Simulation summary

Task: estimate the r2SCAN+U result for tetragonal iron orthotantalate (I41md, tetragonal).
Answer: bulk elastic modulus 222 GPa

Q: What does DFT-r2SCAN give for monoclinic La2 Nd2 O5 (C2/m, monoclinic)?
A: The bulk elastic modulus is 108 GPa.

Task: estimate the r2SCAN+U result for Ag4Ni3O8 (C2/m).
Answer: bulk elastic modulus 130 GPa

Task: estimate the r2SCAN+U result for orthorhombic Mo1 O3 Pr1 (Pnma, orthorhombic).
Answer: bulk elastic modulus 182 GPa

Task: estimate the r2SCAN+rVV10 result for orthorhombic Be1 Mg2 Se2 Te1 (Imm2, orthorhombic).
Answer: bulk elastic modulus 54 GPa

Q: What does DFT-r2SCAN give for Zn2Pt3O8 (P4332)?
A: The bulk elastic modulus is 143 GPa.

Q: What does DFT-r2SCAN give for cubic As4 In1 Y3 (Pm-3m, cubic)?
A: The bulk elastic modulus is 78 GPa.

Task: estimate the DFT-r2SCAN result for hexagonal B2 Na1 Pd3 (P6/mmm, hexagonal).
Answer: bulk elastic modulus 158 GPa

Q: What does DFT-r2SCAN give for K4PbGe3 (P-43n)?
A: The bulk elastic modulus is 15 GPa.

Task: estimate the DFT-r2SCAN result for cubic Cu1 Sc2 Te4 (Fd-3m, cubic).
Answer: bulk elastic modulus 54 GPa

Task: estimate the DFT-r2SCAN result for cubic As3 Lu3 Te1 Zn1 (I-43m, cubic).
Answer: bulk elastic modulus 56 GPa

Q: What does r2SCAN+rVV10 give for tetragonal O1 Se1 Ti1 (I4/m, tetragonal)?
A: The bulk elastic modulus is 90 GPa.